First-principles data

formula & case & functional & remark & O K-edge XANES onset energy at σ = 0.25 Mb [eV] & normalized first moment of the O K-edge XAS spectrum over 528–548 eV [eV] & E_peak (O K-edge XAS, peak 1 of 4) [eV] & O K-edge XAS peak position (peak 2 of 4) [eV] & energy position of peak 3 of 4 in the O K-edge absorption spectrum [eV] & photon energy of the 4th of 4 absorption maxima at the oxygen K edge [eV] \\
\hline
reduced-density amorphous InGaZnO4 (ρ = 5.53 g cm⁻³) & O atom (neighbours Ga at 1.85 Å (which has 4 O), Ga at 1.90 Å (4 O), In at 2.16 Å (6 O)), defect-free, melt-quenched sample 2, broadened by 1 eV, energy scale aligned to the experimental peak of ZnO & r2SCAN with half a core hole & such values missed their lab check; a learned potential made the glass & 532.67 & 538.89 & 534.9 & 536.6 & 539.4 & 544.4 \\